## amorphous SiO2 with 4.1×10¹⁴ OH/cm², reaction O-H* + MoF6 → O-MoF5* + HF at a full inhibitor layer of acetylacetone (enol) (bound by Hacac → C5H7O2* + H*; 0.7 per nm²), 1.45 nm² of surface per supercell
rev-vdW-DF2//r2SCAN+rVV10 results
remark: not checked against measurements; one patch of a glass that a learned potential made; the slab has a lower form
ΔE‡ relative to the separated reactants: 0.12 eV
ΔE‡ (from the adsorbed state): 0.72 eV
energy change of reaction from isolated reactants to adsorbed products: -0.50 eV
overall reaction energy, separated reactants to separated products: -0.06 eV